Computed values

TaWO5 in C2/c by r²SCAN+U => Δa/a_0 in percent at a ΔV/V_0 of 1% 0.36, axial strain ε_b (%) at a volume strain of 1% 0.19, percentage change in lattice constant c for a volume change of 1% 0.57
γ-zinc phosphate in P21/c by r2SCAN => Δa/a_0 in percent at a ΔV/V_0 of 1% 0.02, axial strain ε_b (%) at a volume strain of 1% 0.42, percentage change in lattice constant c for a volume change of 1% 0.25